Simulation summary

A (0001)-oriented surface of Zn2Be3Ni (R-3m) was studied in RPBE, where its E_ads(Cl) from RPBE equals -1.72 eV, its ΔE_ads(OH) at the RPBE level equals -1.83 eV and its ΔE_Cl* − ΔE_OH* from RPBE equals 0.11 eV.